Simulation summary

stannite-type Cu2HgSiTe4(1 0 1) slab; r²SCAN+rVV10; γ_surf: 0.49 J/m^2
Ni2CrWO8(2 1 1) slab (Pmmn, no. 59); r²SCAN; γ_surf: 0.60 J/m^2
AlB2-type MgB2 (P6/mmm), (11-22) surface; r²SCAN; γ_surf: 1.99 J/m^2
TlIn5P6(21-30) slab (P31m, no. 157); r²SCAN+rVV10; γ_surf: 0.74 J/m^2
indium bismuthide(2 1 1) slab (P4/mmm, no. 123); r²SCAN (remark: perhaps lowered by a distortion); γ_surf: 0.18 J/m^2
Ta2W3Si10(0 0 1) slab (I4/mmm, no. 139); r²SCAN+rVV10; γ_surf: 2.77 J/m^2
SrNi2P2(1 0 5) slab (I4/mmm, no. 139), spin-restricted; r²SCAN; γ_surf: 0.85 J/m^2
BaTaO3(1 0 0) slab (Pm-3m, no. 221); r²SCAN; γ_surf: 1.28 J/m^2
GeSeS(0 1 1) slab (I2_12_12_1, no. 24); r²SCAN; γ_surf: 0.45 J/m^2
ScNiC2(1 0 0) slab (Amm2, no. 38), spin-restricted; GGA-PBEsol; γ_surf: 1.94 J/m^2
ordered Mg0.5Zn0.5Cl2(0 0 1) slab (P2/m, no. 10); r²SCAN; γ_surf: 0.02 J/m^2
AlIrTeO6(1 0 1) slab (P4_2nm, no. 102); r²SCAN (remark: may be polar); γ_surf: 1.45 J/m^2
TiFe4Co4ZnGa2(1 0 0) slab (I-4m2, no. 119); r²SCAN; γ_surf: 1.97 J/m^2
AcInBiSb(0 0 1) slab (P2_1/m, no. 11); r²SCAN; γ_surf: 0.70 J/m^2
CsFeF6(10-10) slab (R-3, no. 148); r²SCAN (remark: perhaps lowered by a distortion); γ_surf: 0.11 J/m^2
AgSe(1 1 1) slab (Pa-3, no. 205); r²SCAN; γ_surf: 0.32 J/m^2